DFT results

| Formula | Case | Functional | Remark | Result |
|---|---|---|---|---|
| Al2SiO5 glass | reaction Si-O + NH3 → Si-NH2 + H-O of one molecule with one Si-O bond, one typical scissile bond of 1.57 Å, first coordination shell of the attacked Si: 4 O, of the leaving O: 1 Si and 1 Al subtending 162° | r²SCAN+rVV10 | this method missed its lab check on reaction energies; a learned potential made the glass; other bonds change too; the search is unsure in glasses with a metal; the attacked bond doesn't fully break | reaction free energy (25 °C, 1 bar of each gas) 1.51 eV; reaction free energy (400 °C, 1 bar of each gas) 2.18 eV; reaction free energy (900 °C, 1 bar of each gas) 3.02 eV |
| C-type Dy2O3 | copper interstitial (Cu_i) | r2SCAN | the spin is unsure; a lower state may be missing; this charge state isn't settled; 4f moments left out | local magnetic moment on the Cu atom in charge state +3, within its PAW sphere 0.73 Bohr magnetons; local magnetic moment on the Cu atom in charge state +2, within its PAW sphere 0.53 Bohr magnetons |
| isolated neutral Ca–Cu atom pair | most stable electronic state found, E = 0 for the dissociated atoms | scalar-relativistic CCSD(T) | not checked against measurements | V(r = 0.25 Å) 6609.1 eV; V(r = 0.3 Å) 4242.3 eV; V(r = 0.35 Å) 2864.1 eV; V(r = 0.4 Å) 2027.9 eV; V(r = 0.45 Å) 1484.7 eV; V(r = 0.5 Å) 1083.9 eV |
| the gas-phase ion-pair formation e⁻ + BO → B⁺ + O⁻ + e⁻ | - | PBE0-D3(BJ)//ωB97X-D3(BJ) | not checked against measurements | thermochemical threshold at 0 K 15.60 eV |
| uncovered (111) face of CoSi2 with a terminal silicon–cobalt–silicon trilayer | surface Si atom (bonded to 3 Co and 2 Si, and to Si of the adsorbate; level with the adsorbate-free surface's top heavy atom) beside intact adsorbed SiH2, surface coverage 0.91 nm⁻² | r²SCAN+rVV10 | - | shortest Si–Co bond 2.23 Å; longest Si–Co bond length 2.35 Å; lower end of the Si–Si bond-length range 2.58 Å; max. Si-Si bond distance 2.61 Å; Si–Si bond length to the adsorbate 2.37 Å |
| pristine rhodium (111) substrate | C atom (in C2H5S; bonded to 2 H, C and S) of reacted EtSH (split into C2H5S (on Rh) and H (on Rh)), surface coverage 1.01 nm⁻² | RPBE ΔSCF on r²SCAN+rVV10 geometries | its lab check passed, but had no case like this; other products may be lower | BE(C 1s) relative to the Fermi edge with single-line experimental calibration 284.90 eV |
| interstitial H near the interface of ZrO2/SiO2 on Si(001) | 1.7 Å into the amorphous SiO2 from interface 1, the upper (001) face of Si against SiO2, bonded to 1 O at charge +1, bonded to 1 Si at charge -1 | TASK | one site in one model; shallow levels aren't counted; probably a metastable form; its depth differs with its charge | stable defect charge at EF − EV = 0, with EV that of Si 1 e; stable charge q with the Fermi energy at the bottom of the Si conduction band -1 e |
| amorphous In-Ga oxide (In:Ga = 1:2) | Ga atom (bonded to 4 O; 3.50 Å from the defect) at interstitial H (charge -1; as H on metal; nearest metals Ga at 1.8 Å, In at 1.9 Å, In at 2.7 Å, Ga at 2.9 Å and Ga at 3.4 Å) | LAK on r²SCAN geometries | such values missed their lab check; a learned potential made the glass; usually not the lowest form at this charge; the sign means little, as η is near 1 | gallium-71 quadrupolar coupling C_Q 20.5 MHz |